First-principles data

Calculations on a (10-10)-oriented surface of Sc₆PtTe₂ (space group P-62m) (6.7 Å slab) with HSE12 yield a computed VBM–CBM gap of 0.00 eV.
With DFT-HSE06, we obtain for a (001)-oriented surface of ordered Cd₀.₈Hg₀.₂O (space group I4/m) (4.7 Å slab) (remark: doubtful) a computed minimum direct energy gap of 1.374 eV.
With DFT-PBEsol, we obtain for a (100)-oriented surface of Pt₄Ag₅ (space group I4/mmm) (8.5 Å slab) a density of states within about 0.2 eV of the Fermi energy of 0.771 states/eV per atom.
Calculations on a (11-20)-oriented surface of SrPd₂In (space group P6₃/mmc) (9.2 Å slab) with DFT-HSE06 yield a work function φ of 3.47 eV.
With DFT-r2SCAN, we obtain for a neutral indium vacancy defect (site 2 of 7) in In₇PAsSb₅ (space group P1) (28-site supercell, all Δμ = 0 relative to the elemental phases) an energy of formation of 2.86 eV.
Calculations on a (101)-oriented surface of LiBiF₄ (space group I4₁/a) (4.8 Å slab) with DFT-r2SCAN yield an ionization potential (IP) of 7.42 eV.
With DFT-PBEsol, we obtain for a (100)-oriented surface of ZrIn₂Ga (space group I4/mmm) (6.1 Å slab) a work function φ of 4.27 eV.
With r²SCAN+D3(BJ), we obtain for a 2D slab of Cu₂Te (space group Cmcm) (2-layer) a computed VBM–CBM gap of 0.00 eV. In experiments on bulk Cu2Te (phase not stated), the optical gap is 1.08 eV.
With rev-vdW-DF2, we obtain for a 2D slab of PtSSe (space group Cm) (2-layer) (remark: doubtful) an ionization potential (IP) of 5.57 eV.
With DFT-HSE06, we obtain for NaBaSrO₆At (space group F-43m) an average electron effective mass of 0.46 m0.
Calculations on Cl substituting for N (next to 6 Hf) in Hf3ZrCN2 (space group R3m) (1 in 8) with MS-PBEl (remark: doubtful: it includes the strain energy of another functional's geometry) yield a substitution energy of 3.82 eV.
With r²SCAN+rVV10, we obtain for Zr₂Si (space group I4/mcm) a density of states within about 0.4 eV of the Fermi energy of 0.511 states/eV per atom.